Computed values

O-vacancy defect near the interface of an amorphous Al2O3 film on amorphous InGa3Zn2O8, 5.1 Å into the amorphous Al2O3 from interface 2, total charge 0, reaction: the O vacancy + H2 → 2 H on its cations by r2SCAN meta-GGA (remark: one path at one site in one model; not checked against measurements) → saddle-point energy relative to the neutral site and H2 at infinite separation 1.37 eV, energy change from the isolated neutral site and gaseous H2 to the final state -0.34 eV